the aqueous equilibrium [WO(C6H4O2)(C6H5O2)(OH)] ⇌ [WO(C6H4O2)2(OH)]⁻ + H⁺, ligand, in any protonation state: catecholate by PBE0-D3(BJ)/SMD//B3LYP-D4 with 12 explicit outer waters (remark: the same calculation in ωB97M-V/SMD missed its lab check; the method's mean absolute error on like measurements is 2.2 log units) → ionisation constant pKa at 25 °C 2.1
reaction [Ta(C$_{6}$H$_{5}$O$_{7}$)(OH)$_{3}$]⁻(aq) ⇌ [TaO(C$_{6}$H$_{5}$O$_{7}$)(OH)$_{2}$]²⁻(aq) + H⁺(aq), ligand, in any protonation state: citrate by LC-ωPBE-D3(BJ)/SMD//B3LYP-D4 with no outer waters and a literature proton hydration energy (remark: the same calculation in ωB97M-V/SMD missed its lab check; the method's mean absolute error on like measurements is 4.1 log units) → ionisation constant pKa at 25 °C 8.3